First-principles data

Within DFT (LDA), AlB3As4 (P-43m, No. 215) is found to have a wavenumber of the lowest-lying optical phonon at the Brillouin zone centre (negative if imaginary) of 144.4 cm⁻¹.
LaH2F (P6/mmm, No. 191) was studied in SevenNet-0 (machine-learned potential), where its wavenumber of the lowest-lying optical phonon at the Brillouin zone centre (negative if imaginary) equals 54.11 cm⁻¹.
Within PET-OMAD-S (machine-learned potential), NaLiC2 (Imm2) is found to have a wavenumber of the lowest-lying optical phonon at the Brillouin zone centre (negative if imaginary) of 148.2 cm⁻¹.
Within DFT-PBE, CdZn3O4 (Amm2, No. 38) (+4.5% biaxial strain parallel to (001), zero out-of-plane strain) is found to have a wavenumber of the lowest-lying optical phonon at the Brillouin zone centre (negative if imaginary) of 71.60 cm⁻¹.
ZrHfO4 (P-4m2, No. 115) (at p = 12 GPa) was studied in PET-OMAD-S (machine-learned potential), where its wavenumber of the lowest-lying optical phonon at the Brillouin zone centre (negative if imaginary) equals 138.2 cm⁻¹.
Al3P2As (P3m1, No. 156) was studied in GFN1-xTB (tight binding), where its wavenumber of the lowest-lying optical phonon at the Brillouin zone centre (negative if imaginary) equals 60.50 cm⁻¹.
Within EAM (force field), TiCu (C2/m, No. 12) (remark: doubtful: it relaxed to a cell whose proportions differ from the given one's by over 8%) is found to have a wavenumber of the lowest-lying optical phonon at the Brillouin zone centre (negative if imaginary) of -47.37 cm⁻¹.
Within DFT-PBEsol, Na2Li2OS (R-3m, No. 166) is found to have a wavenumber of the lowest-lying optical phonon at the Brillouin zone centre (negative if imaginary) of -225.7 cm⁻¹.
Within DFT-PBEsol, hcp rhenium is found to have a wavenumber of the lowest-lying optical phonon at the Brillouin zone centre (negative if imaginary) of 85.66 cm⁻¹.
Within DFT (LDA), potassium silicofluoride (Fm-3m, No. 225) ((111) in-plane biaxial strain of +0.5%) is found to have a wavenumber of the lowest-lying optical phonon at the Brillouin zone centre (negative if imaginary) of 74.92 cm⁻¹, an average ε_∞ of 2.017, a direction-averaged n(0) of 1.420 and a double refraction (n_e − n_o) of 0.000. Experimentally, unstrained K2SiF6 (I1_1 type, Fm-3m) has a refractive index of 1.3391 (at 589 nm).
monoclinic indium(II) selenide ((001) in-plane biaxial strain of +3.6%) was studied in vdW-DF-cx, where its wavenumber of the lowest-lying optical phonon at the Brillouin zone centre (negative if imaginary) equals 32.95 cm⁻¹.
Within DFT-r2SCAN, SrRu2As2 (I4/mmm) (-3% uniaxial strain along [100]) is found to have a wavenumber of the lowest-lying optical phonon at the Brillouin zone centre (negative if imaginary) of 90.82 cm⁻¹.